Q: What does ωB97X-D3(BJ) give for gaseous InEt3⁺ (doublet, cation of: triethylindium)?
A: The zero-point energy E$_{ZP}$ is 5.267 eV.

Q: What does r²SCAN give for LiTaO3 [R3c] (LiNbO3-type structure, in shear on (0001) along [2-1-10], other stresses relaxed)?
A: The length of the most stretched Ta–O bond at 0% shear strain is 2.068 Å, the length of the most stretched Ta–O bond at 1.4% shear strain is 2.088 Å, the length of the most stretched Ta–O bond at 3.5% shear strain is 2.123 Å, the length of the most stretched Ta–O bond at 7% shear strain is 2.198 Å, the length of the most stretched Ta–O bond at 10.5% shear strain is 2.301 Å and the length of the most stretched Ta–O bond at 12.2% shear strain is 2.359 Å.

Q: What does CCSD(T)//PBE0-D3(BJ) give for the gas-phase reaction Y(tBu)3 → YH(tBu)2 + Me2C=CH2 (remark: not checked against measurements; the saddle lies below the separated products)?
A: The single-step enthalpy barrier at 298 K is 53.3 kJ mol⁻¹.

Q: What does HISS give for a vacancy on the Hf sublattice (V$_\text{Hf}$) in hafnon (hafnium orthosilicate) (net spin 1 μB at charge +1 and 0 μB at charge 0)?
A: The mass-weighted atomic displacement between the relaxed +1 and 0 charge states is 2.67 amu^½ Å and the largest atomic displacement between the +1 and 0 charge states is 0.17 Å.